At the r²SCAN+D3(BJ) level, ClNZr (R-3m, no. 166) (-3% biaxial strain in the (0001) plane) shows an electron effective mass of 0.74 mₑ. According to DFT-PBE, Na2S2Zn (Ibam, no. 72) has an electron effective mass of 0.25 mₑ.